Calculated properties

formula & case & theory & calculated band gap [eV] \\
\hline
SnSb2Te4 & sheet, +2.4% biaxial strain in its plane & PW91 & 0.5 \\